Simulation summary

Br7CsLuY [Amm2] | LAK (remark: doubtful: it includes the strain energy of another functional's geometry) | energy of mixing from CsY2Br7 and CsLu2Br7 in the Cmmm structure: 1.242 meV/atom